BeCa2N2 (C2/m) by AFQMC on cohesion (with the RPA's size correction) => AFQMC cohesive energy 4.41 eV atom⁻¹, correlation share of E_coh 41 %
AgHgF3 (R3c) by AFQMC on cohesion (with the RPA's size correction) => AFQMC cohesive energy 2.53 eV atom⁻¹, correlation share of E_coh 45 %